Simulation summary

| Formula | Functional | Remark | Result |
|---|---|---|---|
| amorphous Sb17Se68S15 | r²SCAN+rVV10 | - | mean coordination 2.180; formation energy -0.020 eV/atom |
| amorphous S31Sb15Se54 | r²SCAN+rVV10 | - | mean coordination 2.181; formation energy -0.003 eV/atom |
| amorphous S10Sb21Se69 | r²SCAN+rVV10 | - | mean coordination 2.255 |
| amorphous Sb8Se81Si11 | a learned potential | the network and its density may be an artifact of the potential | mean coordination 2.310 |
| amorphous Sb24Se76 | a learned potential | the network and its density may be an artifact of the potential | mean coordination 2.326 |